Computed values

According to PET-OMat-S (machine-learned potential), FePb$_2$TaO$_6$ (Fm$\bar{3}$m) (ε_[001] = -3%, uniaxial) (remark: not the ground state) has a cell volume per atom of 12.6 Å³ per atom.

At the LDA level, cubic perovskite cesium calcium chloride (Pm$\bar{3}$m) ((110)-plane biaxial strain: -3%) shows a cell volume per atom of 27.8 Å³ per atom.

According to PBE, Co$_5$Ge$_2$Si$_3$ (P4/mmm) has a cell volume per atom of 11.5 Å³ per atom.

According to SevenNet-l3i5 (machine-learned potential), HfV$_2$N$_3$ (P$\bar{3}$m1) has a cell volume per atom of 9.5 Å³ per atom.

At the rigid-ion Morse (force field) level, MgZnO$_2$ (Cm) (Cm configuration) shows a cell volume per atom of 11.8 Å³ per atom.

At the GFN1-xTB (tight binding) level, AlB$_3$As$_4$ (P$\bar{4}$3m) ((001)-plane biaxial strain: -1.5%) shows a cell volume per atom of 14.9 Å³ per atom.

According to PBEsol, Sr$_2$HfMnO$_6$ (P4/mmm) ((001)-plane biaxial strain: +2.4%) (remark: not the ground state) has a cell volume per atom of 12.9 Å³ per atom.

At the PET-OMat-S (machine-learned potential) level, Sn$_2$Ge$_3$Se$_5$ (C2/m) shows a cell volume per atom of 24.8 Å³ per atom.